Experiment gives FeVO4 (P-1) a formation enthalpy of -277.72 kcal/mol, or -2.0072 eV/atom (298 K). r2SCAN+U gives triclinic iron(III) vanadate in P-1 a formation energy of -2.07 eV/atom.
HSE gives 3R-silver indium oxide a formation energy of -1.07 eV/atom.